DFT results

Formula; Space group; System; Functional; Volume occupied by a single inserted F atom [Å^3]; Δμ_tot of the cell upon incorporation of a single F atom [μ_B]
Al7 Cu1 Sr2; P-4m2, No. 115; F interstitial defect (F_i); r2SCAN; 14.7; 0.00